Calculated properties

ordered YP0.25Sb0.75 in Cmmm, orthorhombic was studied in r²SCAN, where its D(E) averaged from about 0.2 eV below to about 0.2 eV above E_F equals 0.111 states/eV per atom.
Within r²SCAN, CoPd2Ni6 in C2/m, monoclinic is found to have a D(E) averaged from about 0.2 eV below to about 0.2 eV above E_F of 1.007 states/eV per atom, a spin polarisation near the Fermi level of -75.51 % and a largest local spin magnetic moment μ_spin of 2.089 μB.
Ca2RuO4 in I4/mmm was studied in HSE06, where its D(E) averaged from about 0.2 eV below to about 0.2 eV above E_F equals 0.226 states/eV per atom.
Within MS0, PbGe3C2 in P3m1 (-2.25% biaxial strain in the (11-20) plane, other dimensions held) is found to have a D(E) averaged from about 0.2 eV below to about 0.2 eV above E_F of 0.096 states/eV per atom, an E_strain of 12.97 meV/atom and a mean in-plane stress (negative in compression) of -5.269 GPa.
Within r²SCAN, Ta5VPt2 in P-4m2, tetragonal is found to have a D(E) averaged from about 0.2 eV below to about 0.2 eV above E_F of 0.873 states/eV per atom, a spin polarisation near the Fermi level of 18.64 % and a largest local spin magnetic moment μ_spin of 1.233 μB.
CaZn5As4 in P-3m1, trigonal was studied in GGA-PBEsol, where its D(E) averaged from about 0.2 eV below to about 0.2 eV above E_F equals 0.159 states/eV per atom.
Within GGA-PBEsol, LaMnIn5 in P4/mmm (+1% biaxial strain in the (100) plane, other dimensions held) is found to have a D(E) averaged from about 0.2 eV below to about 0.2 eV above E_F of 0.630 states/eV per atom, a spin polarisation near the Fermi level of -28.15 %, a largest local spin magnetic moment μ_spin of 2.905 μB, an E_strain of 1.615 meV/atom and a mean in-plane stress (negative in compression) of 1.471 GPa.
Within r²SCAN, LaAuZn2Si in Imm2 is found to have a D(E) averaged from about 0.2 eV below to about 0.2 eV above E_F of 0.335 states/eV per atom.
Within GGA-PBEsol, MnCo3Ga4 in P4/mmm, tetragonal is found to have a D(E) averaged from about 0.2 eV below to about 0.2 eV above E_F of 0.427 states/eV per atom, a spin polarisation near the Fermi level of 1.23 %, a Hill shear modulus of 79.45 GPa, a VRH Young's modulus of 207.5 GPa, an elastic stiffness constant C11 of 284.5 GPa and an elastic stiffness constant C12 of 115.0 GPa.
BiS in C2/m, monoclinic was studied in rVV10, where its D(E) averaged from about 0.2 eV below to about 0.2 eV above E_F equals 0.201 states/eV per atom and its Fermi velocity averaged over the Fermi surface equals 4.558 10⁵ m/s.
Within r²SCAN, InAlO3 in Pm-3m, cubic (remark: doubtful) is found to have a D(E) averaged from about 0.2 eV below to about 0.2 eV above E_F of 0.223 states/eV per atom.
Cr2C in I4/mcm was studied in rev-vdW-DF2, where its D(E) averaged from about 0.2 eV below to about 0.2 eV above E_F equals 0.874 states/eV per atom.